| formula | space group | system | functional | remark | result |
|---|---|---|---|---|---|
| tetragonal BaZn₂Sn₂ | P4/nmm | - | r2SCAN meta-GGA | - | dimensionless electron–phonon coupling (EPC) strength λ 0.37; partial λ of the lowest three phonon branches relative to λ_tot 22 %; Tc 0.00 K; Tc^aniso 0.00 K; γ (with electron-phonon mass enhancement) 3.8 mJ/(K² mol of formula units); Fermi-level density of states g(EF) summed over spin 0.23 per eV per atom |
| cubic CsFeO₂ | Fd-3m | - | r2SCAN+U | - | net spin moment 0.00 Bohr magnetons per atom |
| rhombohedral In₆Se₃S₂ | R-3m | - | r2SCAN+rVV10 | - | average on-site IFC (In) 58 N/m; average on-site IFC (Se) 75 N/m; average on-site IFC (S) 53 N/m |
| monoclinic NaP₄N₇ | C2/c | - | r2SCAN meta-GGA | without LO-TO splitting | ω_max(Γ) 1385 cm^-1 |
| YbGa2 | P63/mmc | - | r2SCAN meta-GGA | - | max. phonon frequency 217 cm^-1; phonon band center 128 cm^-1; first-moment Debye temperature 245 K; largest gap in the vibrational density of states (VDOS) 0 cm^-1; zero-point energy 23.8 meV per atom; mass-specific isochoric heat capacity at 298 K 0.231 J/g·K |
| tetragonal Hg₃BeSe₄ | I-42m | - | r2SCAN + SOC | The undoped crystal's own electrons and holes change the coefficient by 10 μV/K or more up to 10¹⁹ per cm³ at 600 K and up to 10¹⁹ at 900 K, and the second set's often at heavier doping and lower temperature too. Those values, of which some even have their sign reversed, hang on the gap, and on giving electrons and holes the same relaxation time. r2SCAN usually makes a gap too narrow. HSE06 gives these bands a gap of 0.71 eV | intrinsic charge-carrier density (ni, 300 K) 1.4e+16 cm⁻³; intrinsic charge-carrier density (ni, 600 K) 5.8e+17 cm⁻³; intrinsic charge-carrier density (ni, 900 K) 2.8e+18 cm⁻³ |
| triclinic Nb₂MoO₈ | P1 | electrons | HSE06 + SOC | - | Seebeck coefficient (1e+18 cm⁻³ doping, 300 K) -521 μV/K; Seebeck coefficient (1e+19 cm⁻³ doping, 300 K) -325 μV/K; Seebeck coefficient (1e+20 cm⁻³ doping, 300 K) -148 μV/K; Seebeck coefficient (1e+21 cm⁻³ doping, 300 K) -51 μV/K |
| cubic IrPTe | P2₁3 | - | r2SCAN meta-GGA | - | low-frequency dielectric constant 20.6 |